Computed values

AlAuIn (space group F-43m, cubic) | SevenNet-0 (machine-learned potential) | lowest q = 0 optical phonon frequency ν$_{opt}$ (minus sign if imaginary): 118.2 cm⁻¹
Cu$_{2}$Sc (space group I4/mmm, tetragonal) | PW91 | lowest q = 0 optical phonon frequency ν$_{opt}$ (minus sign if imaginary): 160.5 cm⁻¹
hexagonal diamond Si (space group P63/mmc), -1% biaxial strain in the (10-10) plane | SCC-DFTB (tight binding) | lowest q = 0 optical phonon frequency ν$_{opt}$ (minus sign if imaginary): 122.0 cm⁻¹
Mg$_{3}$SeTe$_{2}$ (space group Imm2, orthorhombic) | DFT-LDA (remark: doubtful) | lowest q = 0 optical phonon frequency ν$_{opt}$ (minus sign if imaginary): -35.25 cm⁻¹
hexagonal CW, -1.5% equibiaxial strain in (0001) | DFT (PBE) | lowest q = 0 optical phonon frequency ν$_{opt}$ (minus sign if imaginary): 593.2 cm⁻¹
C$_{2}$PbSi (space group P3m1, trigonal), -1.5% equibiaxial strain in (10-10) | DFT-LDA | lowest q = 0 optical phonon frequency ν$_{opt}$ (minus sign if imaginary): 135.4 cm⁻¹
C$_{2}$SiZr (space group R3m, rhombohedral) | DFT (PBE) | lowest q = 0 optical phonon frequency ν$_{opt}$ (minus sign if imaginary): 138.0 cm⁻¹
CdCuO$_{2}$ (space group P-4m2, tetragonal) | DFT-LDA | lowest q = 0 optical phonon frequency ν$_{opt}$ (minus sign if imaginary): 144.1 cm⁻¹